SiO2 on Si(001) under 1.5% biaxial tension, Si dangling bond (backed by three Si, a centre of the Pb family) near the interface, 0.9 angstroms inside the silicon from interface 1; HSE06 hybrid DFT (remark: one site in one model; this method failed its lab check); transition level above valence band of Si (0/-1) 0.80 eV; transition level below conduction band of Si (0/-1) 0.08 eV; transition level above valence band of amorphous SiO2 (0/-1) 4.31 eV; transition level below conduction band of amorphous SiO2 (0/-1) 3.16 eV